First-principles data

We ran PBE on a nanosheet of ordered VCl1.5Br1.5 and found that its calculated band gap E_g is 0.0 eV.
When Cu2CoGa (Fm-3m) is calculated with PBEsol (remark: without LO-TO splitting), the highest phonon wavenumber at q = 0 (without LO–TO splitting) is 246 cm-1.